DFT results

orthorhombic lithium nickel phosphate (LiNiPO4) [Imma, orthorhombic], element: Li by r²SCAN+U → avg. E_bind of Li in the lattice 5.11 eV per atom, mean deinsertion voltage from the starting composition to the Li-free host 5.11 V, ΔV/V_0 on Li insertion (V_0 = volume of the Li-free host) 0.4 %, energy of the fully Li-extracted structure relative to competing phases 190 meV per atom, average voltage for full Li extraction 5.11 V
tetragonal LiOsO2F2 [I41md, tetragonal] by r²SCANh → formation energy from the elements -2.01 eV per atom